DFT results

We ran MACE-MPA-0 (machine-learned potential) on WMo3STe7 in Pm (remark: doubtful: it includes the strain energy of another functional's geometry) and found that its formation enthalpy is -0.27 eV atom⁻¹.
We ran PBEsol on Ti2CrN3 in Immm (-1.6% biaxial strain in the (001) plane) and found that its longest Cr bond length in the first coordination shell is 2.060 Å and its lattice strain perpendicular to the (001) planes is 1.191 %.
When hexagonal BaSe3V in P6_3/mmc (spins ferromagnetic) is calculated with RPBE (remark: doubtful: it includes the strain energy of another functional's geometry), the formation enthalpy is -1.13 eV atom⁻¹.
When AlBi2O6Y in P4/mmm is calculated with RPBE (remark: doubtful: it includes the strain energy of another functional's geometry), the formation enthalpy is -1.63 eV atom⁻¹.